rev-vdW-DF2 predicts that solid Fe(C17H29)(C7H19Si2) (C17H29 has SMILES CC(C)(C)c1cc(C(C)(C)C)[c-](C(C)(C)C)c1, C7H19Si2 has SMILES C[Si](C)(C)[CH-][Si](C)(C)C) (molecular crystal, space group P21/c, 4 formula units per primitive cell) has a mean Fe-C bond length of 2.188 Å, a shortest intermolecular H-H contact of 2.04 Å, a shortest intermolecular C-H contact of 2.81 Å and a shortest intermolecular C-C contact of 3.45 Å.

rev-vdW-DF2 gives solid Fe(C19H33)(C5H5) (C19H33 has SMILES CCCCCCCCCCCCCCc1ccc[cH-]1) (molecular solid, C2/c, 4 f.u. per primitive cell) a mean Fe-C bond length of 2.036 Å, a shortest intermolecular C-H contact of 2.55 Å, a shortest intermolecular H-H contact of 2.26 Å, a shortest intermolecular C-C contact of 3.45 Å and a shortest intermolecular Fe-C contact of 4.21 Å.